Simulation summary

When MgTiO3 (P-1) is calculated with DFT-HSE06, the theoretical band gap is 5.33 eV. As measured, MgTiO3 (geikielite, R-3) has a band gap of 3.7 eV. When the (1 1 0) surface plane of Ca3PbH2 (Cmcm) (slab thickness = 20.8 Å) is calculated with DFT (LDA), the E_vac − E_VBM is 3.07 eV. We ran r2SCAN+rVV10 on Ti2NbC2N (I4mm) and found that its volume is 10.3 Å3/atom. When a Br_Te center (site 1 of 3) in Hf5Te8 (C2/m) (1/16 substitution) is calculated with r2SCAN+rVV10, the density of states within about 0.4 eV of the Fermi energy is 0.470 states/eV per atom. We ran DFT-HSE06 on the (1 1 0) surface plane of GaTaO4 (C2/m) (slab thickness = 10.8 Å) and found that its nearest-neighbor distance averaged over all atoms is 1.865 angstrom, its extent of the slab's atomic coordinates along the surface normal is 9.382 angstrom and its min. internuclear distance is 1.786 angstrom. When the (1 1 0) surface plane of RuCo4Si5 (P4/mmm) (slab thickness = 8.0 Å) is calculated with DFT-HSE06, the theoretical band gap is 0.00 eV. We ran DFT-r2SCAN on Fe substituting for Au in AuAl (Pnma) (25% Fe) and found that its density of states within about 0.4 eV of the Fermi energy is 0.322 states/eV per atom, its spin polarisation near the Fermi level is -34.10 %, its net μ_spin per cell is 1.888 Bohr magnetons and its largest atomic spin magnetic moment is 2.333 Bohr magnetons. We ran DFT-r2SCAN on a Zn_In center in ordered In0.25Ga0.75N (R3m) (1/4 substitution) and found that its unit cell dimension a is 3.240 angstrom, its unit-cell parameter c is 32.19 angstrom, its ⟨d_NN⟩ (dopant site, 4-fold coordination) is 2.003 angstrom and its volumetric strain based on volume per atom is -2.012 %. When CaLaAgSi3 (Fmmm) is calculated with BEEF-vdW, the density of states within about 0.4 eV of the Fermi energy is 0.388 states/eV per atom. When Mn8Si (I4/mmm) is calculated with PBEsol+DMFT, the highest long-lived on-site d-electron moment in the paramagnetic (PM) phase is 0.574 Bohr magnetons, the instantaneous d-shell moment (maximum over sites) is 2.082 Bohr magnetons and the effective mass enhancement is 1.700. When a Ni_Zn center in ZnTe (P6422) (1/12 substitution) is calculated with DFT-PBEsol (remark: doubtful: the moment doesn't fit the electron count, so bands are partly filled on this k-mesh), the net μ_spin per cell is 0.852 Bohr magnetons and the largest atomic spin magnetic moment is 0.522 Bohr magnetons. We ran optB86b-vdW on a Cd_In center (12-fold site) in Sc3Rh2In4 (P-6) (1/12 substitution) (remark: doubtful: it includes the strain energy of another functional's geometry) and found that its energy of substitution is 0.53 eV. When a neutral Sn vacancy in WSnS4 (P-3m1) (48-atom cell, from the pure elements) is calculated with rVV10, the E_f is 2.85 eV. We ran sX-LDA on a neutral I_i center in AcHgO6I (P312) (27-atom supercell) and found that its theoretical energy of the lowest unoccupied state relative to the highest occupied state is 1.050 eV, its net μ_spin per cell is 1 Bohr magnetons and its largest atomic spin magnetic moment is 0.575 Bohr magnetons. We ran DFT-r2SCAN on Pd8CuAuIn6 (I4/mmm) and found that its enthalpy of formation is -0.47 eV per atom. We ran PBEsol+D3(BJ) on a sheet of InGa2TeSe2 (Cm) (1 layer) (remark: doubtful) and found that its electron affinity is 4.03 eV.